r2SCAN+SOC run on La2 Mg1 Ni9 in R3m, #160 finished: magnetic anisotropy energy density = -0.17 MJ/m³, magnetocrystalline anisotropy energy = -0.021 meV per magnetic atom
HSE06+SOC run on LuVO4 in Cmcm, holes finished: maximum S²σ/τ at room temperature = 17 ×10¹⁰ W/(m K² s), maximum S²σ/τ at 600 K = 36 ×10¹⁰ W/(m K² s), maximum S²σ/τ at 900 K = 47 ×10¹⁰ W/(m K² s)
r2SCAN run on CeAuAl in Pnma finished: EFG Vzz (Au) = 12.8 ×10²¹ V/m², η of the EFG at Au = 0.54, Au quadrupolar coupling constant CQ (absolute value) = 169 MHz, highest zero-field quadrupole resonance frequency of the Au nuclei = 88.7 MHz
r2SCAN+SOC run on La2CoN2 in I4/mmm finished: magnetic anisotropy energy density = -0.58 MJ/m³, magnetocrystalline anisotropy energy = -0.31 meV per magnetic atom
r2SCAN+rVV10 run on Ga2 Se1 Te2 in Cc, #9 finished: Se rms displacement from equilibrium along a, ⟨u_a²⟩^(1/2), at 298 K = 0.108 Å, rms vibrational amplitude of Se in the b direction at 298 K = 0.120 Å, Se c-axis RMS displacement at 298 K = 0.102 Å
r2SCAN+SOC run on Al5 Fe1 Zr1 in P4/mmm, #123 finished: m_orb(Fe) for M ∥ c = 0.037 μ_B, orbital moment μL of Fe for spins parallel to the a axis = 0.047 μ_B
a dielectric-dependent hybrid+SOC run on LaLuO3/KNbO3 heterojunction grown on SrZr0.75Hf0.25O3(001) (remark: the hole barrier from the first layer into the second missed its lab check) finished: valence band step from the second layer to the first layer = -0.202 eV
r2SCAN run on Cu5AgAu2 in Pbam, 197Au Mössbauer spectrum finished: gold quadrupole splitting Δ = 0.14 mm/s